According to PBE, substitutional Hf on the Ti site (site 2 of 3) in Ti3TaSi4 (Pmmm) (8.33% Hf doping) has a density of electronic states g(E) within roughly 0.4 eV on either side of the Fermi level of 0.602 states/eV per atom.

At the PBE level, Al5NiW2 (P4/mmm) (remark: doubtful) shows a density of electronic states g(E) within roughly 0.4 eV on either side of the Fermi level of 0.479 states/eV per atom and a spin polarization ratio near the Fermi energy of -17.82 %.

At the LDA level, neutral interstitial C in CsO2 (I4/mmm) (biaxial ε_∥ = -2% on (001), 24 atoms/cell) shows a density of electronic states g(E) within roughly 0.4 eV on either side of the Fermi level of 0.792 states/eV per atom.

According to PBEsol, substitutional Zn on the Si site (next to 1 Mo, 5 Pt and 2 Si) in Pt2MoSi3 (Pmc21) (1-in-12 replacement) has a density of electronic states g(E) within roughly 0.4 eV on either side of the Fermi level of 0.216 states/eV per atom.

According to PBEsol, substitutional Sb on the Pb site in PbGe3 (P63mc) (1-in-8 replacement) has a density of electronic states g(E) within roughly 0.4 eV on either side of the Fermi level of 0.219 states/eV per atom.

According to PBE, neutral interstitial H in WGeSi (I4mm) (27-site supercell) has a density of electronic states g(E) within roughly 0.4 eV on either side of the Fermi level of 0.189 states/eV per atom.

According to r2SCAN, Ni2PtCoSi4 (Pm) has a density of electronic states g(E) within roughly 0.4 eV on either side of the Fermi level of 0.275 states/eV per atom.

At the r2SCAN level, substitutional Ge on the Si site (6-fold site) in ReNbSi (P-62m) (11.1% Ge doping) shows a density of electronic states g(E) within roughly 0.4 eV on either side of the Fermi level of 0.449 states/eV per atom.